Computed values

Crystal  Space group  Method  Result
Sc4HfPd5 intermetallic  #123  r²SCAN  Hf-site Vzz 3.71 ×10²¹ V/m²; η of the EFG at Hf 0.00; size of the Hf NMR quadrupolar coupling CQ 302 MHz; maximum hafnium nuclear quadrupole resonance (NQR) frequency 64.7 MHz
francium iron bromide FrFeBr4  #14  r2SCAN+U+rVV10  Fr-site Vzz 2.76 ×10²¹ V/m²; η of the EFG at Fr 0.94; Fe-site Vzz -1.45 ×10²¹ V/m²; η of the EFG at Fe 0.60
LaNi2Sn2 intermetallic  #129  r²SCAN  La-site Vzz 3.47 ×10²¹ V/m²; η of the EFG at La 0.00; size of the La NMR quadrupolar coupling CQ 17.3 MHz; maximum lanthanum nuclear quadrupole resonance (NQR) frequency 3.70 MHz
BaYCuSeS2  #63  r²SCAN  Cu-site Vzz -1.93 ×10²¹ V/m²; η of the EFG at Cu 0.96; size of the Cu NMR quadrupolar coupling CQ 10.3 MHz; maximum copper nuclear quadrupole resonance (NQR) frequency 5.87 MHz; Se-site Vzz -7.72 ×10²¹ V/m²; η of the EFG at Se 0.66
barium strontium tantalum oxide Ba3SrTa2O9  #194  r²SCAN  Sr-site Vzz -10.4 ×10²¹ V/m²; η of the EFG at Sr 0.00; size of the Sr NMR quadrupolar coupling CQ 76.5 MHz; maximum strontium nuclear quadrupole resonance (NQR) frequency 12.7 MHz; Ta-site Vzz 14.3 ×10²¹ V/m²; η of the EFG at Ta 0.00
Pu2Rh3Al intermetallic  #166  r²SCAN  Rh-site Vzz 13.6 ×10²¹ V/m²; η of the EFG at Rh 0.73; Al-site Vzz -2.73 ×10²¹ V/m²; η of the EFG at Al 0.09; size of the Al NMR quadrupolar coupling CQ 9.67 MHz; maximum aluminum nuclear quadrupole resonance (NQR) frequency 2.90 MHz
SmOCl  P4/nmm  r²SCAN  O-site Vzz 0.173 ×10²¹ V/m²; η of the EFG at O 0.00; size of the O NMR quadrupolar coupling CQ 0.107 MHz; maximum oxygen nuclear quadrupole resonance (NQR) frequency 0.032 MHz; Cl-site Vzz -0.39 ×10²¹ V/m²; η of the EFG at Cl 0.00
MgRuIn intermetallic  #63  r²SCAN  Mg-site Vzz 0.47 ×10²¹ V/m²; η of the EFG at Mg 0.30; size of the Mg NMR quadrupolar coupling CQ 2.27 MHz; maximum magnesium nuclear quadrupole resonance (NQR) frequency 0.670 MHz; Ru-site Vzz 4.50 ×10²¹ V/m²; η of the EFG at Ru 0.17
calcium plutonium zirconium nitride Ca2PuZrN4  #10  r²SCAN  Zr-site Vzz 3.66 ×10²¹ V/m²; η of the EFG at Zr 0.53; size of the Zr NMR quadrupolar coupling CQ 15.6 MHz; maximum zirconium nuclear quadrupole resonance (NQR) frequency 4.45 MHz
Sc4Ga2Al5 intermetallic  #10  r²SCAN  Ga-site Vzz 4.03 ×10²¹ V/m²; η of the EFG at Ga 0.43; size of the Ga NMR quadrupolar coupling CQ 16.6 MHz; maximum gallium nuclear quadrupole resonance (NQR) frequency 8.58 MHz
Ag(AsF6)F  #74  r²SCAN  Ag-site Vzz 17.9 ×10²¹ V/m²; η of the EFG at Ag 0.10; As-site Vzz -7.08 ×10²¹ V/m²; η of the EFG at As 0.10; size of the As NMR quadrupolar coupling CQ 53.2 MHz; maximum arsenic nuclear quadrupole resonance (NQR) frequency 26.6 MHz
CdGa4P4S  #160  r²SCAN  Cd-site Vzz -11.4 ×10²¹ V/m²; η of the EFG at Cd 0.00; S-site Vzz 7.35 ×10²¹ V/m²; η of the EFG at S 0.00; size of the S NMR quadrupolar coupling CQ 12.3 MHz; maximum sulfur nuclear quadrupole resonance (NQR) frequency 6.17 MHz
SrY2Ru intermetallic  #123  r²SCAN  Ru-site Vzz 3.64 ×10²¹ V/m²; η of the EFG at Ru 0.00; size of the Ru NMR quadrupolar coupling CQ 40.5 MHz; maximum ruthenium nuclear quadrupole resonance (NQR) frequency 12.2 MHz
vanadium molybdenum nickel phosphide VMo2NiP4  #164  r²SCAN  V-site Vzz -1.85 ×10²¹ V/m²; η of the EFG at V 0.16; size of the V NMR quadrupolar coupling CQ 2.32 MHz; maximum vanadium nuclear quadrupole resonance (NQR) frequency 0.497 MHz; Mo-site Vzz -3.08 ×10²¹ V/m²; η of the EFG at Mo 0.00
La2ScTiO6  P21/c  r2SCAN+U  La-site Vzz -11.7 ×10²¹ V/m²; η of the EFG at La 0.29; size of the La NMR quadrupolar coupling CQ 58.0 MHz; maximum lanthanum nuclear quadrupole resonance (NQR) frequency 12.3 MHz; Sc-site Vzz 0.85 ×10²¹ V/m²; η of the EFG at Sc 0.85
TmZn2 intermetallic  #74  r²SCAN  Zn-site Vzz 5.35 ×10²¹ V/m²; η of the EFG at Zn 0.02; size of the Zn NMR quadrupolar coupling CQ 15.8 MHz; maximum zinc nuclear quadrupole resonance (NQR) frequency 4.73 MHz